DFT results

Calculations on an O vacancy with added NH near the interface of nitrided SiO2 on the polar faces of 4H-SiC (depth 0.9 Å in the nitrided amorphous SiO2 from interface 1 with the Si-face (0001) 4H-SiC) with TASK (remark: one site in one model; a metastable level in HSE06; the passivant doesn't stay bonded at the defect; includes a wider rearrangement of the stack; its rebonding leaves an atom further out short of a bond; the same calculation in HSE06 missed its lab check) yield a (+2/+1) charge transition level above the VBM of 4H-SiC of 0.63 eV and a (+1/0) charge transition level above the VBM of 4H-SiC of 0.19 eV.